Computed values

## N on Si's site near the interface of SiO2 on Si(001) (model 3), 0.8 Å into the a-SiO2 from interface 1
HSE06 results
remark: one site in one model; includes a wider rearrangement of the stack; its rebonding leaves an atom further out short of a bond; this method missed its lab check
thermodynamic transition level ε(+1/0) relative to the Si valence band maximum: 0.39 eV
thermodynamic transition level ε(0/-1) relative to the Si valence band maximum: 0.90 eV

## vacant O site near the interface of the HfO2/SiO2 stack on the (001) face of Si, within amorphous SiO2, 0.4 Å from interface 3 (second SiO2/HfO2 boundary), site bound to 2 Hf + 1 Si
HISS results
remark: one site in one model; one charge is only metastable; the same calculation in HSE06 missed its lab check
thermodynamic transition level ε(+1/0) relative to the Si valence band maximum: -1.26 eV

## V_N near the Si2N2O/Si(001) interface, a-Si2N2O side, 4.3 Å from interface 1, site with 3 Si nearest neighbors
r²SCAN results
remark: one site in one model; one charge is only metastable; the same calculation in HSE06 missed its lab check
thermodynamic transition level ε(+1/0) relative to the Si valence band maximum: -0.02 eV
thermodynamic transition level ε(0/-1) relative to the Si valence band maximum: 0.82 eV

## silicon vacancy (V_Si) in the vicinity of the Si(001)-Si4O5N2 interface, 5.1 Å deep on the Si side of interface 1, 4 Si bonds at the site
r²SCAN results
remark: one site in one model; one charge is only metastable; the same calculation in HSE06 missed its lab check
thermodynamic transition level ε(-1/-2) relative to the Si valence band maximum: 1.02 eV

## V_N near the Si3N4/Si(001) interface, 0.5 Å deep on the Si side of interface 2, 3 Si bonds at the site
TASK results
remark: one site in one model; the carrier is trapped on other atoms nearby; its rebonding leaves an atom further out short of a bond; not converged with the cell's size; the same calculation in HSE06 missed its lab check
thermodynamic transition level ε(0/-1) relative to the Si valence band maximum: 0.25 eV

## vacant O site near the interface of the Hf0.5Zr0.5O2/SiO2 stack on the (001) face of Si, 0.1 Å into the amorphous Hf0.5Zr0.5O2 from interface 2, the first interface of SiO2 with Hf0.5Zr0.5O2, at a site bonded to 1 Si + 2 Zr
HSE06 results
remark: one site in one model; the defect moves or rebonds away from this site; includes a wider rearrangement of the stack; a lower state of another sort isn't counted; not converged with the cell's size; a lower structure may be missing; this method missed its lab check
thermodynamic transition level ε(+2/0) relative to the Si valence band maximum: 0.78 eV
trap level depth E_c − E_t for the +2/0 transition, relative to E_c of silicon: 0.35 eV
(+2/0) charge transition level above the a-SiO2 VBM: 4.25 eV
separation between the amorphous SiO2 conduction-band edge and the +2/0 trap level, E_C − E_t: 3.22 eV
(+2/0) charge transition level above the a-Hf0.5Zr0.5O2 VBM: 3.89 eV
separation between the amorphous Hf0.5Zr0.5O2 conduction-band edge and the +2/0 trap level, E_C − E_t: 1.42 eV